{"compound": "MgYPt2 intermetallic", "system": "(110) thin film, about 7 Å thick, with In for the outermost Mg", "method": "HSE06", "computed band gap [eV]": 0.00}
{"compound": "MgHf2Ni4Al", "space_group": "P-3m1", "method": "HSEsol", "computed band gap [eV]": 0.00}
{"compound": "Fe4Ni5", "system": "(100) film, about 11 Å thick ({110} on the underlying cubic axes)", "method": "mBEEF", "computed band gap [eV]": 0.00}
{"compound": "vanadium chromium iron silicide VCrFeSi", "space_group": "F-43m", "system": "(110) surface plane, 4.0 Å film", "method": "rMS-RPBEl", "remark": "doubtful", "computed band gap [eV]": 0.00}